First-principles data

HSE06 (partly with r2SCAN force constants) + T-matrix and Boltzmann transport run on monoclinic hafnium dioxide [P2₁/c], P_O defect, 3-fold O site, q = -1, P relaxed off-site, no phonon-carrier scattering, isotropic average (remark: the same calculation in r2SCAN missed its lab check on dopants that give free carriers; the defect's scattering is probably a little low; the host's anharmonic force constants fit less well than usual) finished: lattice thermal conductivity at 300 K for a defect concentration of 1 × 10¹⁷ cm⁻³ = 13.1 W/m-K, lattice thermal conductivity (LTC) with 1 × 10^18 defects/cm^3 at T = 300 K = 13.0 W/m-K, lattice thermal conductivity κ_l (300 K, 1e19 defects/cm³) = 12.6 W/m-K, κ_L at 300 K with 1 × 10²⁰ defects/cm³ = 10.0 W/m-K, phonon thermal conductivity at 300 K and a defect density of 1 × 10²¹ cm⁻³ = 5.13 W/m-K
PBEsol (partly with r2SCAN force constants) + T-matrix and Boltzmann transport run on 3C-SiC [F-43m], I on C's site, charge +1, no free-carrier scattering, 1e20 defects/cm³ (remark: the same calculation in r2SCAN missed its lab check on dopants that give free carriers; may not be converged in the phonon mesh; from a small supercell, whose images affect the defect strongly) finished: LTC at 300 K with the defect modelled solely by its mass difference ΔM = 176 W/m-K